[G₀W₀@r2SCAN (with r2SCAN's spin-orbit coupling added)] ordered PbZr0.5Ti0.5O3 in R3, rhombohedral: calculated E_g^dir (G0W0+SOC) = 3.92 eV, calculated ΔE_g (direct minus fundamental, SOC-corrected G0W0) = 0.00 eV
[G₀W₀@r2SCAN (with r2SCAN's spin-orbit coupling added)] ordered KSn0.5Ge0.5H3 in Pm, monoclinic: calculated E_g^dir (G0W0+SOC) = 3.89 eV, calculated ΔE_g (direct minus fundamental, SOC-corrected G0W0) = 0.11 eV
[G₀W₀@r2SCAN (with r2SCAN's spin-orbit coupling added)] Rb2IrTlH6 in Fm-3m: calculated E_g^dir (G0W0+SOC) = 2.95 eV, calculated ΔE_g (direct minus fundamental, SOC-corrected G0W0) = 0.30 eV
[G₀W₀@r2SCAN (with r2SCAN's spin-orbit coupling added)] RbAuTe in Cmcm: calculated E_g^dir (G0W0+SOC) = 3.39 eV, calculated ΔE_g (direct minus fundamental, SOC-corrected G0W0) = 0.33 eV